Calculations on a sheet of Cr2I2ClBr3 with r²SCAN yield a magnetic moment per atom of 0.75 Bohr magnetons per atom. Calculations on Mo2CoPdSi2 (space group R-3m) with DFT-LDA yield a softest optical mode frequency at q = 0 (negative if unstable) of 128.5 cm-1. Calculations on ZrSnO3 (space group R3m, rhombohedral) with GGA-PBE (remark: doubtful: it includes the strain energy of another functional's geometry) yield a ΔH_f of -2.49 eV/atom. Calculations on InGa4AlP6 (space group Cm) with PET-OMat-S (machine-learned potential) yield a softest optical mode frequency at q = 0 (negative if unstable) of 56.07 cm-1.